Simulation summary

Task: estimate the r2SCAN with half a core hole result for an O atom (of a hydroxyl; neighbours Zn at 1.98 Å (which has 4 O), Ga at 2.03 Å (5 O); H at 0.968 Å; 0.97 Å from the defect) at interstitial H (charge +1; as a hydroxyl; nearest metals Zn at 2.3 Å, Ga at 2.4 Å, Zn at 2.8 Å, Ga at 3.0 Å and Ga at 3.1 Å) in amorphous oxide of Ga and Zn in the atomic ratio 2:1 (remark: such values missed their lab check; a learned potential made the glass).
Answer: O K-edge XANES onset shift (same atom, with defect minus without) 1.06 eV and centre-of-gravity shift of the O K-edge absorption spectrum with respect to the same atom in the defect-free cell 0.70 eV

Q: What does ωB97M-V/SMD//B3LYP-D4 give for the cleavage of the W–O bond by H2SO4 in water for the WO2(OH)-OWO2OH cluster model of WO3 (1 M pre-complexed etchant, +3 explicit H2O, new metal-ligand bond forms first) (remark: this method missed its lab check; the change with temperature is unreliable; the metal has fewer neighbors than in many solids, so may react far more easily than its film; the metal may hold too few waters; ωB97M-V's barriers on metals are below measured ones; forms with a further bridge, which can be much lower, were left out)?
A: The overall free-energy barrier ΔG‡ (80 °C, largest climb from the reactants or any earlier minimum) is 36.7 kJ mol⁻¹, the base-10 logarithm of the per-bond Eyring rate in s⁻¹ at 80 °C and a pre-associated etchant concentration of 1 mol L⁻¹ is 7.4, the overall free-energy barrier ΔG‡ (160 °C, largest climb from the reactants or any earlier minimum) is 37.3 kJ mol⁻¹ and the base-10 logarithm of the per-bond Eyring rate in s⁻¹ at 160 °C and a pre-associated etchant concentration of 1 mol L⁻¹ is 8.5.

Task: estimate the hybrid DFT (HSE06) result for Mg on Ga's site next to Zn on Ga's site in zinc-blende GaP [F-43m] (charge -1, spin 1/2, about Cs symmetry, nucleus: Zn with 4 P at 2.34 to 2.40 Å, part of the defect, 2.36 Å from the atom with the most spin) (remark: probably depends on the cell's size; the isotropic part lacks core polarization).
Answer: principal component of A(⁶⁷Zn) with the smallest absolute value -11.6 MHz, intermediate-magnitude principal value of the ⁶⁷Zn hyperfine tensor -20.3 MHz and ⁶⁷Zn HFC tensor eigenvalue of greatest magnitude -23.6 MHz

Q: What does LAK on r2SCAN geometries give for an O atom (bonded to 4 Zn; 2.59 Å from the defect) at interstitial H (charge -1; as H on metal; nearest metals Zn at 1.8 Å, Zn at 1.8 Å, Zn at 2.6 Å, Zn at 2.8 Å and Zn at 2.8 Å) in amorphous Ga-Zn oxide (Ga:Zn = 1:5) (remark: such values missed their lab check; a learned potential made the glass; usually not the lowest form at this charge)?
A: The ¹⁷O QCC (C_Q) is -1.73 MHz.

Task: estimate the DFT (r2SCAN) result for an In atom (bonded to 6 O at 2.08 to 2.33 Å) in amorphous In-Ga-Zn oxide (In:Ga:Zn = 2:1:3) (defect-free, quenched sample 5) (remark: such values missed their lab check, which had only other elements; a learned potential made the glass).
Answer: ¹¹⁵In quadrupolar coupling constant C_Q 112 MHz and asymmetry parameter of the nuclear quadrupole interaction 0.68

Q: What does LAK on r2SCAN geometries give for an O atom (bonded to 2 In and 2 Ga; 2.71 Å from the defect) at an O vacancy holding one H (charge +1; as H on metal; the missing O was bonded to 3 In and 1 Ga; nearest metals Ga at 1.9 Å, In at 2.2 Å, In at 2.3 Å, In at 2.7 Å and Zn at 3.0 Å) in amorphous In-Ga-Zn oxide (In:Ga:Zn = 3:1:2) (remark: such values missed their lab check; a learned potential made the glass)?
A: The ¹⁷O QCC (C_Q) is 2.31 MHz.

Task: estimate the HSE06 on r2SCAN geometries result for one extra Co atom in phosphosilicate glass whose P:Si atomic ratio is 1:8 (total cell charge 0, mean over cells of the lowest-energy site) (remark: not checked against measurements; the glass is a bond-switching model).
Answer: solution energy relative to a free cobalt atom -1.67 eV

Task: estimate the HISS result for interstitial oxygen near the interface between SiO2 and Si(111) (5.6 Å into a-SiO2 from interface 2, 2 Si neighbours at q = 0, 2 Si neighbours at q = -2, E_F = E_VBM(Si), vs. O2 molecules) (remark: one site in one model; the defect moves or rebonds away from this site; not checked against measurements).
Answer: ΔE_f, charge state 0 1.46 eV and ΔE_f, charge state -1 1.87 eV